At the r2SCAN-D4//ωB97X-D3(BJ) level, the gas-phase insertion pathway from Al(CH3)2Cl + SiCl2 to Al(SiCl2CH3)(CH3)Cl shows a H(products) − H(reactants) at 298 K of -161.7 kJ mol⁻¹. At the HSE06 on r2SCAN+rVV10 geometries level, B-doped wurtzite Al0.67Sc0.33N with B on 8.33% of cation sites ((0001) film at -2% biaxial strain, one quasi-random Al28Sc16B4N48 cell, uniform polarization reversal through the layered hexagonal structure) shows a calculated band gap (at the transition state) of 2.65 eV. At the r2SCAN level, interstitial Zr in C (Fd-3m) (in the lowest form on its migration path) (remark: depends on the cell's size; this method missed its lab check) shows a lowest principal elastic dipole moment at charge 0 (positive sign: defect expands the lattice) of 52.7 eV, a middle principal value of the elastic dipole tensor Pij at q = 0 (positive = expands the crystal) of 62.6 eV and a P1 in the 0 charge state (elastic dipole principal values ordered P1 ≥ P2 ≥ P3, positive for dilatation of the crystal) of 122.6 eV. At the r2SCAN level, the asymmetric 33.6° grain boundary (-2 -13 5)/(-3 -3 2) (Σ33) in CsCl-type NiAl (remark: not checked against measurements) shows a grain boundary formation energy of 1.29 J/m^2. According to ωB97X-V, the gas-phase reaction MoOF4 + cyclo[NHSiH2NHSiH2] → Mo(cyclo[NSiH2NHSiH2])(OH)F4 (second reactant: a molecular model of a silazane ring of two Si; surface modeled: silicon nitride) has a Hirshfeld charge at the Mo center of the product of 1.05 e. At the rev-vdW-DF2 level, N2 adsorbed on Si-terminated ZrSi2(021) (axes c < a < b) (remark: this method missed its lab check) shows an adsorption energy ΔE_ads (exothermic negative) of -0.37 eV and a formation energy ΔEf with respect to gaseous NH3 and H2 of 1.32 eV. At the r2SCAN+rVV10 level, cation-codoped polar orthorhombic HfO2 containing Lu (12.5% of cation sites) and Ta (12.5% of cation sites) (stress-free, one quasi-random Hf24Lu4Ta4O64 cell, uniform polarization reversal with oxygen crossing the cation planes, through Pbcm) shows an average relative displacement of anions and cations on polarization reversal of 0.691 Å and an average effective charge carried by an anion during switching of -2.03 e. At the CCSD(T)//ωB97X-D3(BJ) level, the gas-phase dissociative electron attachment e⁻ + GaMe(nBu) → Ga(nBu) + CH3⁻ (remark: not checked against measurements) shows a thermochemical onset at 0 K of 1.37 eV. At the PBEsol ΔSCF on HSE06 geometries level, an O atom (bonded to 2 Si at 1.61 Å with an angle of 145°; 3.5 Å from the defect's centre; 5.0 Å into the amorphous SiO2 from the interface) at an O vacancy (charge 0; 3.4 Å into the amorphous SiO2 from the interface) in a stack of SiO2 film on the Si(110) substrate (remark: atoms' shifts narrowly missed their lab check; one small model of the interface) shows a core-level shift (CLS) of O 1s from its mean binding energy inside the pristine (defect-free) amorphous SiO2 of -0.19 eV, an initial-state (IS) core-level shift ΔEIS of O 1s, with the mean binding energy inside the defect-free amorphous SiO2 taken as zero of -0.09 eV and a total minus initial-state O 1s BE shift, both measured from the mean line inside the amorphous SiO2 with the defect absent of -0.10 eV. At the CCSD(T) with measured sublimation enthalpies level, the reaction RuCl4(g) + 2 CH3OH(g) → Ru(s) + 2 HCHO(g) + 4 HCl(g) shows an enthalpy of reaction at 298 K of -1.02 eV. According to rev-vdW-DF2//r2SCAN+rVV10, the reaction O-H* + Ru(EtCp)2 → O-Ru(EtCp)* + EtCpH (Ru(EtCp)2 = bis(ethylcyclopentadienyl)ruthenium) at a full inhibitor layer of CF3COOH (bound by CF3COOH + OH* → C2O2F3* + H2O; 3.4 per nm²) on a-SiO2 with a surface OH coverage of 4.1 per nm² (1.45 nm² cell) (remark: not checked against measurements; one patch of a glass that a learned potential made; the slab has a lower form) has a final-state energy with products adsorbed, relative to reactants at infinite separation of 1.79 eV. At the PBE0-D3(BJ)/SMD//B3LYP-D4 level, the aqueous cleavage of the Ge-Si bond of Ge(OSiH3)3-SiH3 (a cluster model of SiGe under its native oxide) by HF (3 further explicit waters, etchant at 1 mol/L, direct path with no adduct) (remark: this method missed its lab check) shows a Gibbs free energy of association of the separated reactants into the reactant complex at 25 °C of 27.0 kJ mol⁻¹, a relative Gibbs energy of the TS at 25 °C (Ge-F formation, Ge-Si cleavage and 4 H transfers, separated reactants = 0) of 192.0 kJ mol⁻¹ and a free energy of the product complex with respect to the isolated reactants at 25 °C of 23.7 kJ mol⁻¹.